Simulation summary

Task: estimate the DFT-PBE result for a neutral vanadium vacancy in a sheet of V₂ZrO₆H₂ (33-atom supercell) (remark: doubtful).
Answer: electron affinity χ 5.7 eV

Task: estimate the DFT-PBEsol result for triclinic Sn₃SiS₄Se₄ [P1] (remark: doubtful).
Answer: harmonic average of the effective mass of holes over crystal directions 0.679 mₑ

Q: What does vdW-DF-cx give for the tetragonal dizirconium silicide(101) surface [I4/mcm] (6.2 Å thick film)?
A: The density of states within about 0.2 eV of the Fermi energy is 1.024 states/eV per atom.

Task: estimate the optB86b-vdW result for a neutral sulfur antisite on the platinum site in trigonal platinum disulfide [P-3m1] (S-rich environment, 27 atoms per supercell) (remark: doubtful: it includes the strain energy of another functional's geometry).
Answer: energy of formation 0.6 eV

Task: estimate the DFT-PBE result for a nickel-on-copper substitution in tetragonal Al₄Cu [I4/mmm] (1/5 substitution).
Answer: a-axis length 2.835 Å, c-axis length 18.92 Å, average distance from the dopant site to its 12 nearest neighbors 2.661 Å and per-atom volume change ΔV/V0 -0.849 %

Task: estimate the DFT-PBE result for the (11-20) surface of GaAlN2 [P3m1] (4.8 Å film).
Answer: electron affinity χ 3.9 eV

Q: What does DFT (LDA) give for a neutral Te vacancy (site 1 of 6) in a sheet of Bi3SbTe6 (20-atom cell) (remark: doubtful)?
A: The electron affinity χ is 4.6 eV.

Task: estimate the PBE+D3(BJ) result for a nanosheet of monoclinic BiSbSeTe₂ [C2/m] (1 monolayer).
Answer: average nearest-neighbor distance ⟨dNN⟩ 2.984 Å, vertical height h between the lowest and highest atoms 7.193 Å, a-axis length 4.215 Å and cell parameter along the b axis 7.313 Å

Q: What does rev-vdW-DF2 give for rhombohedral SnAgNi₂ [R-3m] (biaxially strained by +1.6% in the (111) plane)?
A: The density of states within about 0.4 eV of the Fermi energy is 0.615 states/eV per atom.

Task: estimate the rSCAN result for triclinic Al₂In₂BAs₅ [P1].
Answer: theoretical width of the largest electronic gap close to EF 0.635 eV and theoretical gap between the highest occupied and lowest unoccupied levels 0.635 eV

Task: estimate the DFT-r2SCAN result for the monoclinic Al₄GeO₈(001) surface [C2/m] (22.9 Å thick film).
Answer: electron affinity χ 4.4 eV

Task: estimate the DFT-PBEsol result for the monoclinic AlGaNi₄Re₂(100) surface [C2/m] (3.5 Å thick film).
Answer: work function Φ 4.8 eV